LiTaO₃ (space group P4/mbm) was studied in GW (G₀W₀@PBE), where its theoretical smallest direct gap equals 3.946 eV. When LiTaO3 (R3c) is measured, the smallest direct gap is 4.9 eV (298 K).
GaAl5P6 (space group Cm) was studied in optB88-vdW, where its theoretical smallest direct gap equals 2.105 eV.
TiSiO4 (space group F-43m) (on the lattice of HfSiO4) was studied in TPSS, where its theoretical smallest direct gap equals 3.574 eV.
MgSe (space group P63mc) (on the lattice of MgS) was studied in TPSS, where its theoretical smallest direct gap equals 3.470 eV. In experiments on unstrained MgSe (zinc blende, F-43m), the band gap is 4.05 eV (300 K).
Within PBE0@PBE, Zn₂HfGeO₆ (space group R3) (at the lattice parameters of Zn₂HfSnO₆) is found to have a theoretical smallest direct gap of 5.259 eV.
Within WC, ScAl₂N₃ (space group Immm) (at the lattice parameters of GaAl₂N₃) is found to have a theoretical smallest direct gap of 2.190 eV.
NaNbN₂ (space group R3̄m) (under uniaxial strain of +1% in the [11̄00] direction) was studied in PBE, where its theoretical smallest direct gap equals 1.223 eV.
Within PW91, Na₃Cl₂Br (space group P6̄m2) is found to have a theoretical smallest direct gap of 3.991 eV.